Calculated properties

In experiments on Li2GeO3 (Cmc21), the density is 3.53 g/cm³ (294 K). With r2SCAN meta-GGA, we obtain for Li₂GeO₃ [Cc] a mass density of 3.537 g cm⁻³, an avg. NN distance r_NN of 1.799 Å, a cell parameter a of 5.369 Å, a b lattice parameter of 9.439 Å, a unit-cell edge length c of 5.222 Å and a lattice parameter β (conventional cell) of 107.4 °.
With DFT (PBEsol), we obtain for Cu2GeSTeSe [P21] a volume per atom of 21.6 Å³ per atom.
With PBEsol+D3(BJ), we obtain for ZnGeAs₂ [R3m] (on the lattice of ZnSnAs2) a D(E) averaged from about 0.2 eV below to about 0.2 eV above E_F of 0.181 states/eV per atom and an average Fermi velocity of 4.491 10⁵ m/s.
With MACE-MPA-0 (machine-learned potential), we obtain for Ti₂Zr₂GeSi [P4mm] a lowest Γ-point phonon frequency excluding acoustic modes (imaginary reported as negative) of 108.5 cm^-1.